Relaxed structures from a DFT study of Rh on Mg's site in Mg3CdTe4 (P-43m)

They can include metastable forms and reference structures, such as a clean host or a free molecule. Learned potentials proposed many of the starting structures, and made any amorphous part.

A periodic cell (Cd6Mg17RhTe24, charge +1), relaxed in r2SCAN+rVV10:
48
Lattice="6.4584 -6.4584 6.4584 6.4584 -6.4584 -6.4584 6.4584 12.9167 0" pbc="T T T"
Cd 6.433 -6.393 -6.309
Te 8.099 1.649 -4.772
Te 11.283 4.807 -4.772
Te 8.211 -4.892 -4.568
Rh 6.462 -3.239 -3.575
Mg 9.688 -0.064 -3.291
Mg 9.695 6.52 -3.291
Mg 12.939 3.168 -3.234
Mg 9.844 -6.625 -3.118
Te 5.011 -4.578 -1.888
Te 7.908 -1.888 -1.893
Te 14.577 -1.648 -1.657
Te 11.253 1.575 -1.655
Te 8.129 4.881 -1.66
Te 11.378 -4.924 -1.573
Te 4.816 1.688 -1.595
Te 14.568 4.766 -1.596
Te 11.281 -11.249 -1.536
Cd 6.47 -6.388 -0.132
Mg 9.665 -3.32 -0.097
Mg 3.252 -3.147 -0.099
Cd 6.451 -0.086 -0.134
Mg 16.151 -3.232 0.006
Cd 12.905 -0.04 -0.021
Mg 9.685 3.225 -0.032
Cd 6.481 6.49 -0.017
Mg 3.256 3.238 0.115
Mg 16.13 3.221 0.124
Cd 12.952 -6.538 0.157
Te 8.108 1.527 1.54
Te 11.265 4.925 1.538
Te 8.032 -4.783 1.595
Te 4.884 -1.683 1.592
Te 11.21 -1.676 1.563
Te 8.168 8.13 1.568
Te 14.462 1.646 1.662
Te 4.919 4.805 1.665
Te 11.179 -8.032 1.909
Mg 12.899 -3.171 3.222
Mg 9.674 -0.048 3.239
Mg 6.533 3.132 3.221
Mg 12.839 3.313 3.214
Mg 9.704 6.502 3.242
Mg 9.535 -6.294 3.345
Mg 6.457 -3.233 3.287
Te 11.263 1.635 4.806
Te 8.097 -1.674 4.918
Te 14.457 4.91 4.875

A periodic cell (Cd6Mg17RhTe24, charge +1, atomic moments summing to 1.5 μB), relaxed in r2SCAN+rVV10:
48
Lattice="6.4584 -6.4584 6.4584 6.4584 -6.4584 -6.4584 6.4584 12.9167 0" pbc="T T T"
Cd 12.871 6.483 -6.377
Te 8.086 1.671 -4.8
Te 11.295 4.781 -4.797
Te 8.042 -4.802 -4.613
Mg 9.759 0.051 -3.306
Mg 9.621 6.401 -3.305
Mg 9.76 -6.543 -3.175
Rh 6.458 -3.232 -3.223
Mg 12.977 3.199 -3.229
Te 4.873 -4.789 -1.833
Te 8.042 -1.669 -1.837
Te 14.575 -1.637 -1.655
Te 11.293 -11.257 -1.589
Te 8.157 -8.145 -1.585
Te 11.341 -4.894 -1.608
Te 11.302 1.632 -1.64
Te 4.768 1.678 -1.585
Te 8.078 4.814 -1.645
Cd 6.474 -6.453 -0.083
Mg 9.672 -3.275 -0.092
Mg 3.246 -3.191 -0.089
Cd 6.449 -0.013 -0.079
Mg 16.151 -3.234 -0.017
Cd 12.911 -0.034 -0.02
Mg 9.689 3.225 -0.02
Cd 6.477 6.481 -0.019
Cd 12.97 -6.495 0.083
Mg 16.175 3.185 0.114
Mg 3.208 3.266 0.111
Te 8.068 -4.811 1.579
Te 4.849 -1.653 1.578
Te 11.224 -1.662 1.571
Te 8.115 1.568 1.581
Te 11.266 4.886 1.576
Te 8.154 8.112 1.576
Te 14.485 1.633 1.656
Te 4.894 4.818 1.655
Te 11.337 -8.118 1.853
Mg 6.459 -3.231 3.233
Mg 12.858 -3.208 3.226
Mg 9.684 -0.039 3.233
Mg 6.515 3.171 3.224
Mg 12.862 3.281 3.221
Mg 9.699 6.491 3.233
Mg 9.615 -6.378 3.289
Te 8.037 -8.034 4.848
Te 11.27 1.625 4.805
Te 8.089 -1.666 4.867

A periodic cell (Cd6Mg17RhTe24, charge +3), relaxed in r2SCAN+rVV10 with forces of up to 0.11 eV/Å left:
48
Lattice="6.4584 -6.4584 6.4584 6.4584 -6.4584 -6.4584 6.4584 12.9167 0" pbc="T T T"
Te 11.337 -1.673 -4.798
Te 8.058 1.656 -4.764
Te 11.295 4.802 -4.762
Te 7.892 -4.688 -4.68
Mg 9.743 0.015 -3.334
Mg 9.626 6.452 -3.325
Rh 6.437 -3.215 -3.201
Mg 12.941 3.151 -3.232
Mg 9.685 -6.484 -3.14
Te 7.921 -1.745 -1.754
Te 4.981 -4.702 -1.745
Te 11.266 -11.256 -1.649
Te 11.299 -4.861 -1.617
Te 14.573 -1.653 -1.626
Te 11.267 1.584 -1.648
Te 4.787 1.682 -1.613
Te 14.562 4.784 -1.614
Te 8.107 4.866 -1.65
Mg 9.684 3.223 -0.063
Cd 13.054 -6.41 -0.034
Mg 9.721 -3.31 0.021
Mg 16.14 -3.235 0.025
Mg 3.174 -3.137 0.019
Cd 12.925 -0.026 -0.027
Cd 19.208 -0.043 -0.03
Cd 6.353 0.069 0.042
Mg 16.116 3.132 0.02
Mg 3.233 3.335 0.018
Cd 6.449 6.468 -0.025
Cd 6.538 -6.54 0.051
Te 8.095 -4.841 1.63
Te 4.79 -1.606 1.64
Te 11.235 -1.622 1.585
Te 8.124 1.593 1.573
Te 11.232 4.857 1.581
Te 8.125 8.081 1.581
Te 14.482 1.669 1.662
Te 11.438 -8.207 1.77
Mg 6.447 -3.222 3.217
Mg 12.878 -3.15 3.232
Mg 9.707 0.012 3.225
Mg 6.526 3.179 3.232
Mg 12.835 3.274 3.239
Mg 9.658 6.453 3.226
Mg 9.659 -6.417 3.317
Te 8.05 -8.044 4.843
Te 8.088 -1.646 4.805
Te 11.258 1.642 4.841

A periodic cell (Cd6Mg17RhTe24, charge -1, atomic moments summing to 1.6 μB), relaxed in r2SCAN+rVV10:
48
Lattice="6.4584 -6.4584 6.4584 6.4584 -6.4584 -6.4584 6.4584 12.9167 0" pbc="T T T"
Cd 6.531 -6.365 -6.382
Te 11.304 4.81 -4.855
Te 11.3 -1.635 -4.831
Te 7.973 -4.68 -4.667
Mg 9.658 -6.409 -3.285
Mg 9.744 0.073 -3.264
Mg 9.641 6.381 -3.263
Mg 12.973 3.269 -3.235
Rh 6.459 -3.23 -2.957
Te 8.169 -1.579 -1.737
Te 14.559 -1.629 -1.654
Te 11.215 8.031 -1.734
Te 8.157 -8.089 -1.616
Te 11.302 -4.865 -1.625
Te 4.765 1.62 -1.61
Te 11.328 1.682 -1.637
Te 8.056 4.766 -1.642
Cd 6.425 -6.423 -0.087
Mg 3.264 -3.243 -0.075
Mg 9.658 -3.221 -0.074
Cd 6.5 -0.05 -0.089
Mg 16.147 -3.234 -0.015
Cd 12.91 -0.007 -0.005
Mg 9.689 3.224 0.013
Cd 6.475 6.453 -0.008
Mg 9.758 -9.669 0.065
Cd 12.849 -6.56 0.076
Mg 3.162 3.205 0.065
Te 8.097 -4.837 1.595
Te 14.533 -4.819 1.607
Te 11.266 -1.653 1.613
Te 4.822 -1.624 1.593
Te 8.084 1.614 1.62
Te 14.54 1.628 1.629
Te 11.293 4.835 1.622
Te 8.114 8.103 1.607
Te 11.403 -8.239 1.791
Mg 9.719 -6.51 3.176
Mg 12.863 -3.279 3.228
Mg 6.46 -3.23 3.199
Mg 9.674 -0.022 3.218
Mg 6.456 3.206 3.233
Mg 12.922 3.244 3.234
Mg 9.706 6.476 3.219
Te 8.076 -8.059 4.833
Te 4.839 -4.819 4.826
Te 8.084 -1.643 4.825
Te 11.282 1.62 4.807

A periodic cell (Cd6Mg17RhTe24, charge -3), relaxed in r2SCAN+rVV10:
48
Lattice="6.4584 -6.4584 6.4584 6.4584 -6.4584 -6.4584 6.4584 12.9167 0" pbc="T T T"
Te 11.31 4.855 -4.861
Te 11.231 -1.632 -4.832
Te 7.982 -4.703 -4.729
Mg 9.611 -6.398 -3.336
Rh 6.471 -3.234 -3.226
Mg 12.871 -3.198 -3.223
Mg 9.589 -0.055 -3.156
Mg 6.464 3.17 -3.223
Mg 12.916 3.279 -3.224
Mg 9.793 6.509 -3.159
Te 11.218 -4.772 -1.681
Te 4.942 -4.711 -1.748
Te 1.707 -1.699 -1.687
Te 7.987 -1.749 -1.743
Te 11.302 -11.289 -1.614
Te 8.088 -8.06 -1.636
Te 14.549 -1.632 -1.618
Te 4.828 1.593 -1.637
Te 11.277 1.641 -1.636
Te 8.107 4.808 -1.64
Cd 6.58 -0.076 -0.061
Cd 12.794 6.528 -0.06
Mg 9.762 -9.578 0.017
Cd 12.707 -6.521 0.011
Mg 3.328 -3.309 -0.049
Mg 9.594 -3.16 -0.048
Mg 16.149 -3.235 0.042
Cd 0.211 0.048 0.001
Cd 12.922 0.024 0.03
Mg 3.159 3.122 0.016
Mg 9.69 3.225 0.033
Cd 6.459 6.423 0.027
Te 14.529 -4.866 1.598
Te 8.089 -4.835 1.624
Te 4.827 -1.624 1.622
Te 14.609 1.628 1.619
Te 8.088 8.089 1.648
Te 11.399 -8.227 1.741
Te 11.293 -1.64 1.65
Te 8.092 1.668 1.69
Te 11.284 4.784 1.691
Mg 9.765 -6.522 3.117
Mg 6.458 -3.23 3.209
Mg 12.965 3.19 3.23
Mg 9.669 -0.023 3.25
Mg 9.709 6.475 3.255
Te 8.074 -1.63 4.842
Te 11.291 1.623 4.836

A periodic cell (Cd6Mg17RhTe24, charge -2, atomic moments summing to 0.8 μB), relaxed in r2SCAN+rVV10:
48
Lattice="6.4584 -6.4584 6.4584 6.4584 -6.4584 -6.4584 6.4584 12.9167 0" pbc="T T T"
Te 11.307 4.815 -4.854
Te 11.279 -1.632 -4.826
Te 8.044 -4.763 -4.682
Mg 9.699 -6.459 -3.317
Mg 12.9 -3.241 -3.223
Mg 9.681 0.023 -3.211
Mg 12.971 3.273 -3.232
Mg 9.708 6.425 -3.213
Rh 6.505 -3.273 -3.133
Te 4.838 -4.8 -1.774
Te 8.061 -1.643 -1.773
Te 14.562 -1.626 -1.652
Te 11.318 -11.288 -1.601
Te 8.169 -8.103 -1.617
Te 11.29 -4.856 -1.636
Te 4.779 1.623 -1.63
Te 11.315 1.675 -1.641
Te 8.07 4.776 -1.648
Mg 3.3 -3.266 -0.1
Mg 9.614 -3.199 -0.116
Cd 6.528 -0.049 -0.107
Cd 12.863 6.51 -0.135
Mg 16.155 -3.236 -0.007
Cd 12.91 -0.001 0.002
Mg 9.691 3.228 0.021
Cd 6.474 6.441 0.005
Mg 9.787 -9.639 0.09
Cd 12.792 -6.565 0.098
Cd 0.148 0.053 0.069
Mg 3.167 3.155 0.069
Te 8.078 -4.825 1.575
Te 14.543 -4.829 1.601
Te 4.862 -1.659 1.575
Te 11.257 -1.66 1.606
Te 8.09 1.633 1.644
Te 14.565 1.61 1.627
Te 11.302 4.837 1.627
Te 8.118 8.103 1.612
Te 11.379 -8.217 1.837
Mg 9.704 -6.484 3.144
Mg 12.877 -3.283 3.216
Mg 6.469 -3.242 3.209
Mg 9.662 -0.038 3.231
Mg 12.937 3.224 3.213
Mg 9.723 6.488 3.232
Te 8.102 -8.1 4.792
Te 11.288 1.613 4.804
Te 8.077 -1.651 4.855

A periodic cell (Cd6Mg17RhTe24, atomic moments summing to 2.3 μB), relaxed in r2SCAN+rVV10:
48
Lattice="6.4584 -6.4584 6.4584 6.4584 -6.4584 -6.4584 6.4584 12.9167 0" pbc="T T T"
Cd 6.463 -6.436 -6.439
Te 8.033 -4.768 -4.758
Te 11.303 -1.639 -4.821
Te 8.084 1.636 -4.819
Te 11.297 4.818 -4.819
Mg 9.666 -6.45 -3.219
Rh 6.459 -3.23 -3.229
Mg 9.672 -0.023 -3.246
Mg 12.931 3.213 -3.23
Mg 9.713 6.477 -3.244
Te 4.891 -4.765 -1.692
Te 8.032 -1.699 -1.696
Te 8.111 4.836 -1.651
Te 11.289 -4.845 -1.624
Te 14.562 -1.644 -1.642
Te 4.811 1.644 -1.613
Te 11.276 1.611 -1.646
Te 14.566 4.805 -1.619
Mg 9.709 -9.703 0.028
Cd 12.919 -6.484 0.018
Cd 6.461 -6.446 -0.028
Mg 9.664 -3.252 -0.02
Mg 3.253 -3.212 -0.024
Mg 16.15 -3.232 0.006
Cd 6.459 -0.027 -0.026
Cd 12.917 -0.015 -0.007
Mg 3.211 3.241 0.029
Mg 9.691 3.224 -0.014
Cd 6.47 6.459 -0.011
Te 8.1 -4.845 1.639
Te 4.815 -1.622 1.639
Te 11.265 -1.649 1.614
Te 8.098 1.613 1.61
Te 14.538 1.631 1.639
Te 11.28 4.836 1.612
Te 8.114 8.097 1.609
Te 11.348 -8.151 1.695
Mg 9.712 -6.473 3.24
Mg 6.46 -3.231 3.225
Mg 12.905 -3.223 3.233
Mg 9.692 -0.007 3.221
Mg 6.472 3.204 3.227
Mg 12.906 3.244 3.226
Mg 9.689 6.461 3.221
Te 8.085 -8.078 4.832
Te 4.826 -4.825 4.822
Te 8.096 -1.636 4.821
Te 11.28 1.632 4.82

A periodic cell (Cd6Mg17RhTe24, charge +2, atomic moments summing to 0.7 μB), relaxed in r2SCAN+rVV10 with forces of up to 0.10 eV/Å left:
48
Lattice="6.4584 -6.4584 6.4584 6.4584 -6.4584 -6.4584 6.4584 12.9167 0" pbc="T T T"
Te 8.087 1.648 -4.781
Te 11.293 4.805 -4.778
Te 8.084 -4.779 -4.647
Rh 6.46 -3.237 -3.347
Mg 9.73 -0.024 -3.33
Mg 9.653 6.48 -3.326
Mg 9.776 -6.547 -3.15
Mg 12.94 3.162 -3.239
Te 4.961 -4.64 -1.802
Te 7.952 -1.817 -1.814
Te 14.581 -1.648 -1.65
Te 11.262 1.581 -1.661
Te 8.123 4.868 -1.665
Te 11.282 -11.252 -1.605
Te 11.353 -4.901 -1.605
Te 4.811 1.671 -1.624
Te 14.572 4.783 -1.624
Cd 6.508 -6.461 -0.051
Cd 6.414 -0.009 -0.053
Mg 9.69 3.224 -0.055
Mg 9.717 -3.322 -0.039
Mg 16.151 -3.234 0.003
Mg 3.199 -3.138 -0.032
Cd 12.915 -0.036 -0.037
Mg 16.116 3.168 0.05
Mg 3.27 3.287 0.046
Cd 6.473 6.483 -0.036
Cd 13.009 -6.491 0.059
Cd 19.286 0.021 0.056
Te 8.124 1.558 1.548
Te 11.257 4.892 1.549
Te 8.076 -4.817 1.602
Te 11.232 -1.652 1.57
Te 4.847 -1.646 1.604
Te 14.468 1.656 1.646
Te 4.914 4.795 1.649
Te 8.145 8.103 1.576
Te 11.298 -8.142 1.825
Mg 6.463 -3.232 3.241
Mg 12.898 -3.167 3.216
Mg 9.693 -0.024 3.225
Mg 6.54 3.156 3.219
Mg 12.839 3.292 3.216
Mg 9.69 6.477 3.226
Mg 9.603 -6.374 3.315
Te 11.264 1.637 4.811
Te 8.101 -1.667 4.853
Te 14.48 4.89 4.853

A periodic cell (Cd12Mg35RhTe48, charge +1, atomic moments summing to 1.5 μB), relaxed in r2SCAN+rVV10:
96
Lattice="6.4584 12.9167 6.4584 6.4584 6.4584 -12.9167 -6.4584 12.9167 -6.4584" pbc="T T T"
Te 1.565 21.058 -17.519
Mg 3.237 12.887 -16.109
Mg 3.267 19.33 -16.043
Te 4.836 14.516 -14.502
Te 1.626 17.703 -14.523
Te 4.832 27.461 -14.534
Mg 3.214 22.596 -12.963
Cd -0.003 12.901 -12.891
Mg 3.233 16.128 -12.876
Cd 0.007 19.388 -12.946
Cd 6.47 25.821 -12.901
Cd 6.445 6.475 -12.836
Mg 3.238 9.655 -12.829
Cd 6.475 12.91 -12.842
Te 8.097 14.588 -11.266
Te -1.649 17.773 -11.299
Te 4.821 17.757 -11.28
Te 1.616 21.032 -11.315
Te 8.112 21.021 -11.252
Te 4.805 24.179 -11.303
Te 1.617 14.546 -11.244
Te 8.102 27.441 -11.246
Te 4.894 11.224 -11.093
Rh 6.455 9.682 -9.666
Mg -0.03 16.167 -9.663
Mg 6.46 16.185 -9.677
Mg 3.216 19.397 -9.704
Mg 9.706 19.392 -9.652
Mg 0.001 22.606 -9.678
Mg 6.464 22.613 -9.67
Mg 3.231 25.81 -9.685
Mg 6.456 29.022 -9.666
Mg -3.234 12.93 -9.648
Mg 3.189 12.947 -9.61
Te 4.895 8.119 -8.271
Te 8.03 11.231 -8.268
Te 1.599 11.282 -8.073
Te 4.823 14.582 -8.091
Te 1.633 17.756 -8.098
Te 8.099 17.757 -8.074
Te 4.804 21.026 -8.096
Te 1.63 24.197 -8.082
Te 4.816 27.442 -8.076
Te -1.679 14.582 -8.023
Te 11.301 21.027 -8.027
Te 8.122 24.176 -8.028
Mg 3.25 9.697 -6.511
Cd 6.436 12.902 -6.509
Mg 9.68 16.134 -6.465
Cd 0.028 19.408 -6.456
Cd 6.426 19.378 -6.47
Mg -3.232 9.673 -6.415
Cd -0.015 12.932 -6.421
Mg -3.248 16.191 -6.36
Mg 3.221 16.17 -6.445
Mg 3.226 22.613 -6.44
Mg 3.227 29.046 -6.448
Te 1.671 8.086 -4.854
Te 4.84 11.258 -4.86
Te 8.095 14.5 -4.86
Te -1.637 11.278 -4.788
Te 1.651 14.55 -4.817
Te 4.825 17.743 -4.809
Te 11.284 17.702 -4.808
Te -1.588 17.755 -4.803
Te 1.64 21.029 -4.788
Te 8.052 21.001 -4.798
Te 4.806 24.208 -4.791
Mg 9.639 19.318 -3.284
Mg -3.184 19.424 -3.279
Mg 0.008 3.224 -3.199
Mg 3.22 6.458 -3.199
Mg 0.021 9.659 -3.213
Mg 3.246 12.899 -3.243
Mg 0.035 16.144 -3.209
Mg 6.461 16.116 -3.249
Mg 3.23 19.373 -3.212
Mg 0.009 22.63 -3.192
Mg 6.422 22.6 -3.205
Te 1.625 4.818 -1.577
Te 4.821 8.1 -1.625
Te 1.643 11.282 -1.639
Te 4.829 14.539 -1.641
Te -1.604 14.555 -1.618
Te 1.652 17.735 -1.613
Te 8.091 17.72 -1.632
Te 4.81 21.003 -1.602
Te 1.636 24.233 -1.556
Mg 3.247 9.715 0.007
Cd 0.033 12.921 0.026
Cd 6.463 12.922 0.012
Mg 3.249 16.135 0.012
Cd 6.453 19.358 0.011
Te 4.834 11.297 1.663
Te 8.096 14.552 1.661
Te 4.836 17.727 1.661

A periodic cell (Cd12Mg35RhTe48, charge -1, atomic moments summing to 1.6 μB), relaxed in r2SCAN+rVV10:
96
Lattice="6.4584 12.9167 6.4584 6.4584 6.4584 -12.9167 -6.4584 12.9167 -6.4584" pbc="T T T"
Cd 0.073 19.479 -19.264
Te 1.517 21.159 -17.562
Mg 3.159 19.432 -16.155
Mg 3.237 12.91 -16.12
Mg -0.003 16.16 -16.145
Te 4.835 14.524 -14.513
Te 1.632 17.737 -14.536
Cd -0.07 19.414 -12.981
Mg 3.204 22.646 -12.965
Cd 0.016 12.915 -12.911
Mg 3.22 16.133 -12.911
Mg 3.307 9.708 -12.829
Cd 6.385 12.811 -12.81
Te 1.648 14.528 -11.251
Te -1.635 17.737 -11.275
Te 4.825 17.741 -11.284
Te 1.62 21.016 -11.332
Te 4.835 24.187 -11.281
Te 8.102 27.463 -11.266
Te 4.941 11.124 -11.108
Mg 0.005 9.686 -9.684
Mg 3.285 12.845 -9.708
Mg -3.226 12.928 -9.664
Mg -0.016 16.129 -9.676
Mg 6.464 16.132 -9.699
Mg 3.21 19.391 -9.723
Mg 6.478 22.615 -9.673
Mg 3.232 25.836 -9.706
Rh 6.458 9.684 -9.405
Te 4.764 8.045 -8.181
Te 8.168 11.318 -8.19
Te 1.626 11.282 -8.083
Te 4.822 14.544 -8.106
Te 1.642 17.742 -8.111
Te 8.094 17.736 -8.1
Te 4.81 21.013 -8.111
Te 11.29 21.007 -8.067
Te 1.629 24.196 -8.114
Te 8.126 24.178 -8.054
Te 4.826 27.462 -8.094
Te -1.664 14.569 -8.049
Cd 6.52 12.863 -6.551
Mg 3.231 3.232 -6.461
Cd 0.006 6.456 -6.46
Mg 3.253 9.633 -6.511
Cd -0.015 12.907 -6.455
Mg 3.233 16.134 -6.479
Mg 9.701 16.139 -6.467
Cd 0.007 19.379 -6.474
Cd 6.456 19.382 -6.473
Mg 3.23 22.614 -6.466
Mg -3.231 9.705 -6.442
Mg -3.308 16.12 -6.371
Te 4.835 11.271 -4.884
Te 1.631 8.096 -4.817
Te -1.657 11.302 -4.789
Te 1.638 14.55 -4.831
Te 8.092 14.543 -4.844
Te -1.617 17.749 -4.843
Te 4.818 17.739 -4.837
Te 11.287 17.734 -4.844
Te 1.639 21.021 -4.825
Te 8.079 21.002 -4.83
Te 4.819 24.204 -4.816
Mg 6.452 9.685 -3.269
Mg 3.241 12.887 -3.27
Mg 6.448 16.117 -3.253
Mg 9.655 19.327 -3.252
Mg -3.187 19.42 -3.261
Mg 0.002 3.227 -3.204
Mg 3.212 6.442 -3.219
Mg -0.021 9.673 -3.215
Mg -0.005 16.144 -3.238
Mg 3.232 19.376 -3.233
Mg 0.032 22.644 -3.216
Te 4.824 8.1 -1.65
Te 4.809 14.53 -1.651
Te 1.628 4.824 -1.61
Te 1.637 11.286 -1.65
Te -1.637 14.557 -1.637
Te 1.638 17.736 -1.64
Te 8.057 17.701 -1.642
Te -1.593 21.037 -1.647
Te 4.815 21.016 -1.629
Te 1.635 24.24 -1.596
Mg 3.224 9.689 -0.009
Cd -0.002 12.925 -0.01
Cd 6.462 12.917 -0.006
Mg 3.234 16.138 -0.004
Cd 0.003 19.378 0.001
Te 1.634 8.096 1.607
Te 4.826 11.284 1.632
Te 1.643 14.549 1.641
Te 8.094 14.551 1.638
Te 4.824 17.733 1.638
Mg 3.248 12.927 3.249

A periodic cell (Cd12Mg35RhTe48, atomic moments summing to 2.3 μB), relaxed in r2SCAN+rVV10:
96
Lattice="6.4584 12.9167 6.4584 6.4584 6.4584 -12.9167 -6.4584 12.9167 -6.4584" pbc="T T T"
Te 1.561 21.072 -17.675
Mg 0.001 16.142 -16.145
Mg 3.202 19.394 -16.139
Te 4.801 27.45 -14.556
Te 4.83 14.54 -14.541
Te 1.633 17.734 -14.547
Cd 6.456 6.481 -12.892
Mg 3.257 9.686 -12.889
Cd 0.002 12.915 -12.914
Cd 6.463 12.899 -12.894
Mg -3.224 16.148 -12.917
Mg 3.231 16.143 -12.911
Cd 0.002 19.399 -12.937
Mg 3.202 22.599 -12.939
Cd 6.456 25.832 -12.917
Te 1.649 14.535 -11.27
Te 8.094 14.554 -11.274
Te 4.824 17.741 -11.278
Te -1.626 17.753 -11.292
Te 1.634 21.011 -11.276
Te 4.811 24.189 -11.296
Te 8.095 27.463 -11.277
Te 4.904 11.217 -11.214
Mg 3.257 6.482 -9.69
Mg 0 9.689 -9.685
Rh 6.46 9.684 -9.684
Mg -3.233 12.916 -9.682
Mg 3.258 12.893 -9.681
Mg 9.66 12.889 -9.69
Mg -0.001 16.142 -9.686
Mg 6.46 16.149 -9.684
Mg 3.228 19.375 -9.685
Mg 9.69 19.376 -9.682
Mg 6.459 22.607 -9.685
Mg 3.229 25.826 -9.69
Te 4.896 8.159 -8.154
Te 8.016 11.219 -8.153
Te 1.635 11.282 -8.093
Te -1.651 14.557 -8.078
Te 4.826 14.554 -8.094
Te 1.633 17.74 -8.089
Te 8.094 17.743 -8.088
Te 4.822 21.012 -8.09
Te 1.635 24.196 -8.09
Te 8.107 24.191 -8.077
Te 4.823 27.464 -8.095
Cd 0.005 6.461 -6.462
Mg -3.231 9.688 -6.452
Mg 3.255 9.694 -6.479
Cd 0.002 12.918 -6.458
Cd 6.459 12.899 -6.478
Mg 3.233 16.146 -6.457
Mg 9.687 16.145 -6.456
Cd -0.003 19.375 -6.453
Cd 6.463 19.381 -6.455
Mg 3.227 22.603 -6.453
Mg -3.255 16.149 -6.433
Te 1.651 8.1 -4.837
Te -1.648 11.297 -4.816
Te 4.829 11.281 -4.822
Te 8.094 14.537 -4.834
Te 1.639 14.551 -4.822
Te -1.635 17.736 -4.82
Te 4.829 17.743 -4.822
Te 11.283 17.736 -4.821
Te 1.632 21.012 -4.814
Te 8.095 21.014 -4.818
Te 4.822 24.199 -4.819
Mg 0.001 3.229 -3.23
Mg -3.226 6.453 -3.224
Mg 3.23 6.457 -3.228
Mg 0 9.687 -3.232
Mg 6.457 9.686 -3.226
Mg 3.233 12.915 -3.229
Mg 0.002 16.143 -3.229
Mg 6.47 16.147 -3.234
Mg 3.23 19.373 -3.227
Mg -0.008 22.602 -3.216
Te 1.633 4.822 -1.636
Te 4.821 8.093 -1.633
Te 1.636 11.281 -1.633
Te -1.638 14.553 -1.639
Te 4.83 14.555 -1.638
Te 1.635 17.738 -1.634
Te 8.111 17.754 -1.642
Te 4.821 21.014 -1.635
Te 1.627 24.209 -1.617
Mg 3.23 9.686 0.006
Cd -0.001 12.921 0.001
Cd 6.46 12.917 0.001
Mg 3.233 16.146 0
Te 4.826 11.283 1.639
Te 1.639 14.554 1.639
Te 8.096 14.554 1.634
Te 4.829 17.743 1.633
Te 4.825 14.556 4.823

A periodic cell (Cd12Mg35RhTe48, charge +2, atomic moments summing to 0.7 μB), relaxed in r2SCAN+rVV10:
96
Lattice="6.4584 12.9167 6.4584 6.4584 6.4584 -12.9167 -6.4584 12.9167 -6.4584" pbc="T T T"
Te 1.591 21.082 -17.52
Mg 3.234 12.899 -16.131
Mg 3.313 19.307 -16.025
Te 4.829 14.516 -14.501
Te 1.622 17.716 -14.53
Te 4.78 27.417 -14.534
Cd 6.43 6.481 -12.867
Cd 6.491 12.922 -12.87
Mg 3.234 16.139 -12.875
Cd 0.049 19.393 -12.912
Mg 3.248 22.52 -12.904
Cd 6.467 25.817 -12.904
Te 1.605 14.557 -11.259
Te -1.653 17.788 -11.314
Te 4.818 17.754 -11.268
Te 1.619 21.02 -11.255
Te 4.796 24.181 -11.306
Te 8.095 27.449 -11.26
Te 8.078 14.563 -11.236
Te 8.119 21.032 -11.247
Te 4.867 11.208 -11.1
Rh 6.452 9.691 -9.752
Mg -3.246 12.924 -9.669
Mg -0.033 16.183 -9.668
Mg 6.46 16.198 -9.66
Mg 3.23 19.376 -9.66
Mg 9.704 19.397 -9.654
Mg 6.454 22.61 -9.675
Mg 3.221 25.801 -9.679
Mg 6.457 29.021 -9.669
Mg 3.146 12.985 -9.591
Mg -0.005 22.598 -9.63
Te 4.978 8.248 -8.228
Te 7.954 11.092 -8.221
Te 1.594 11.288 -8.075
Te 4.829 14.572 -8.087
Te 1.622 17.745 -8.075
Te 8.108 17.768 -8.065
Te 4.81 21.031 -8.083
Te 1.629 24.197 -8.066
Te 8.099 24.207 -8.055
Te 4.803 27.453 -8.09
Te -1.675 14.566 -8.045
Te 11.307 21.046 -8.039
Mg 3.223 9.767 -6.456
Cd 6.399 12.904 -6.47
Mg 9.684 16.148 -6.457
Cd 6.439 19.388 -6.462
Mg -3.234 9.671 -6.429
Cd -0.011 12.946 -6.412
Mg -3.221 16.2 -6.415
Mg 3.228 16.174 -6.428
Cd 0.017 19.401 -6.432
Mg 3.213 22.601 -6.431
Mg 9.654 22.58 -6.44
Cd 6.431 25.83 -6.443
Te 1.675 8.089 -4.858
Te 8.098 14.495 -4.868
Te -1.626 11.267 -4.801
Te 4.842 11.265 -4.807
Te 1.661 14.546 -4.808
Te -1.606 17.727 -4.792
Te 4.841 17.75 -4.805
Te 11.296 17.731 -4.798
Te 1.625 21.025 -4.771
Te 8.069 21.035 -4.802
Te 4.799 24.21 -4.803
Mg 9.684 19.394 -3.298
Mg 0.004 3.233 -3.232
Mg 3.223 6.467 -3.199
Mg 0.034 9.661 -3.204
Mg 3.246 12.924 -3.201
Mg 0.045 16.139 -3.203
Mg 6.487 16.143 -3.247
Mg 3.229 19.371 -3.211
Mg -0.025 22.607 -3.181
Mg 6.412 22.613 -3.214
Te 8.135 17.778 -1.651
Te 1.617 4.815 -1.591
Te 4.805 8.085 -1.596
Te 1.65 11.274 -1.62
Te -1.582 14.542 -1.606
Te 4.854 14.567 -1.635
Te 1.651 17.737 -1.612
Te 4.81 21.013 -1.616
Te 1.624 24.232 -1.562
Mg 3.238 9.701 0.034
Cd 6.455 12.92 0.019
Mg 3.251 16.143 0.009
Mg 9.68 16.141 -0.004
Cd 6.452 19.372 -0.005
Cd 0.053 12.908 0.054
Te 8.098 14.562 1.648
Te 4.838 17.746 1.644
Te 4.826 11.293 1.674
Mg 3.23 6.441 3.177
